Simulation summary

Within r2SCAN meta-GGA, Li<sub>2</sub>Ca<sub>4</sub>SiTe<sub>3</sub>(102) surface in Pmmn (remark: may be polar) is found to have an E<sub>surf</sub> of 0.57 J/m2. AuHf<sub>30</sub>SbC<sub>15</sub>TeBr<sub>28</sub>(001) surface in Cm was studied in r2SCAN meta-GGA, where its E<sub>surf</sub> equals 0.07 J/m2.